First-principles data

According to r2SCAN, LaPdGe₃ in P2/m has an imaginary part of the interband dielectric function at 3 eV of 15 and an imaginary part of the interband dielectric function at 5 eV of 8.8.
At the r2SCAN level, Nb2WSi6 in C222 shows an imaginary part of the interband dielectric function at 0.5 eV of 44, an imaginary part of the interband dielectric function at 0.75 eV of 21, an imaginary part of the interband dielectric function at 1 eV of 12, an imaginary part of the interband dielectric function at 1.25 eV of 6.4, an imaginary part of the interband dielectric function at 1.5 eV of 10 and an imaginary part of the interband dielectric function at 2 eV of 21.
At the r2SCAN level, ScIrCuIn in F4̄3m shows an imaginary part of the interband dielectric function at 0.5 eV of 62, an imaginary part of the interband dielectric function at 0.75 eV of 34, an imaginary part of the interband dielectric function at 1 eV of 19, an imaginary part of the interband dielectric function at 1.25 eV of 7.9, an imaginary part of the interband dielectric function at 1.5 eV of 11 and an imaginary part of the interband dielectric function at 2 eV of 12.
At the r2SCAN level, Ba₃Mg₄Pd₄ in Immm shows an imaginary part of the interband dielectric function at 0.5 eV of 47, an imaginary part of the interband dielectric function at 0.75 eV of 40, an imaginary part of the interband dielectric function at 1 eV of 28, an imaginary part of the interband dielectric function at 1.25 eV of 23, an imaginary part of the interband dielectric function at 1.5 eV of 20 and an imaginary part of the interband dielectric function at 2 eV of 12.